Computed values

orthorhombic Ta5CoRu5Pt (No. 44) | vdW-DF | computed band-gap energy 0.00 eV
trigonal Sn2PtTe6 (No. 164), ε_biax = -3.6% in the (10-10) plane | HSEsol | computed band-gap energy 0.00 eV